First-principles data

La2Ir2Pt4Zn [C2/m] | DFT-LDA (remark: doubtful: it includes the strain energy of another functional's geometry) | La₂Pt₆Zn–La₂Ir₆Zn mixing energy (P3̄m1 endmembers as reference): 52.64 meV atom⁻¹